Calculated properties

Within DD-PBE0 on HSE06 geometries, the complex formed by a vacant As site and a Zn dopant on a Ga site (Va_As–Zn_Ga) in cubic GaAs (q = -1, S = 1/2, approximate Cs symmetry) (remark: this charge is never the stable one) is found to have a net spin on all the As atoms of 0.36 electrons, a net spin on all the Ga atoms of 0.64 electrons and a net spin on all the Zn atoms of 0.01 electrons.